Ba$_2$AuP (R$\bar{3}$m), (11$\bar{2}$0) facet, d$_{slab}$ = 9.3 Å by r2SCAN -> computed direct gap E$_g$,dir 0.778 eV
NpAsS (P4/nmm), (100) surface, 7.6 Å film by PBEsol+D3(BJ) -> magnetization M 1.26 μ_B/atom